Relaxed structures from a DFT study of the reaction SiH3N(CH3)2* → N(CH3)2* + SiH3* on Si-terminated C54-TiSi2(111) precovered with 5.9 I per nm²

They can include metastable forms and reference structures, such as a clean host or a free molecule. Learned potentials proposed many of the starting structures, and made any amorphous part.

A slab (I8Si48Ti24), relaxed in rev-vdW-DF2 with the first 30 atoms held:
80
Lattice="11.8869 0 0 -3.2621 11.4608 0 0 0 25" pbc="T T F"
Si 0.07 2.651 6
Si 6.014 2.651 6
Si 2.945 6.471 6
Si 8.889 6.471 6
Si -0.123 10.292 6
Si 5.82 10.292 6
Si 3.042 1.896 6.934
Si 8.986 1.896 6.934
Si -0.026 5.716 6.934
Si 5.917 5.716 6.934
Si 2.849 9.536 6.934
Si 8.792 9.536 6.934
Ti 5.072 0.384 7.256
Ti 11.016 0.384 7.256
Ti 2.004 4.204 7.256
Ti 7.947 4.204 7.256
Ti -1.065 8.024 7.256
Ti 4.879 8.024 7.256
Ti -0.968 3.448 8.19
Ti 4.975 3.448 8.19
Ti 1.907 7.269 8.19
Ti 7.85 7.269 8.19
Ti -1.162 11.089 8.19
Ti 4.782 11.089 8.19
Si 1.062 1.936 8.512
Si 7.005 1.936 8.512
Si 3.937 5.757 8.512
Si 9.88 5.757 8.512
Si 0.868 9.577 8.512
Si 6.812 9.577 8.512
Si 3.976 1.197 9.45
Si 9.929 1.226 9.446
Si 0.886 5.019 9.436
Si 6.858 5.051 9.437
Si -2.188 8.845 9.428
Si 3.777 8.848 9.434
Si 2.891 3.448 9.711
Si 8.855 3.471 9.736
Si -0.184 7.281 9.723
Si 5.793 7.293 9.727
Si 2.72 11.093 9.709
Si 8.668 11.109 9.758
Si 5.922 2.738 10.508
Si 2.835 6.532 10.492
Si -0.271 10.311 10.5
Si 5.724 10.371 10.536
Si -0.013 2.655 10.616
Si 8.801 6.487 10.61
Ti 2.029 1.126 11.13
Ti 7.911 1.177 11.066
Ti -1.049 4.949 11.123
Ti 4.853 4.994 11.077
Ti 1.798 8.806 11.099
Ti 7.748 8.793 11.14
Ti 5.034 0.384 11.975
Ti 10.919 0.463 12.005
Ti 1.904 4.141 11.979
Ti 7.833 4.308 11.991
Ti -1.17 8.003 11.993
Ti 4.753 8.061 11.982
Si 9.766 2.721 12.143
Si 6.703 6.534 12.139
Si 3.94 2.679 12.249
Si -2.268 10.372 12.247
Si 3.767 10.368 12.154
Si 0.84 6.49 12.261
Si 6.303 2.407 12.848
Si 3.162 6.235 12.834
Si 6.098 10.032 12.89
Si 0.027 10.202 12.851
Si -0.031 2.949 13.2
Si 8.805 6.756 13.194
I 3.035 3.471 14.691
I -0.009 7.341 14.678
I 7.316 3.65 14.846
I 4.253 7.513 14.858
I 1.478 11.216 14.878
I 6.987 11.371 14.876
I 8.195 7.286 15.642
I -0.64 3.418 15.661
